DFT results

1. Ni_4 cluster on the clean TaC(100) surface, most stable cluster geometry obtained, surface reaction not included: r2SCAN+rVV10 (remark: this method missed its lab check) island binding energy per atom with respect to well-separated adatoms (> 0 if bound) 0.80 eV, detachment energy of one atom to an isolated adatom 1.19 eV, excess energy per atom relative to the bulk metal 0.65 eV, mean adsorption energy per atom relative to free atoms (positive = exothermic) 4.20 eV, ΔE of fission into supported clusters of size 2 and 2 1.03 eV